Calculated properties

r2SCAN gives a Zn atom (bonded to 4 O; 3.58 Å from the defect) (the lower in coupling of 2 such) at interstitial H (charge -1; as H on metal; nearest metals Zn at 1.7 Å, Zn at 1.7 Å, Zn at 2.6 Å, Zn at 2.6 Å and Zn at 2.7 Å) in amorphous In-Zn oxide (In:Zn = 1:3) (remark: such values missed their lab check; a learned potential made the glass; usually not the lowest form at this charge; the sign means little, as η is near 1) a nuclear quadrupole coupling constant C_Q of ⁶⁷Zn of -23.1 MHz and an asymmetry parameter of the nuclear quadrupole interaction of 0.97.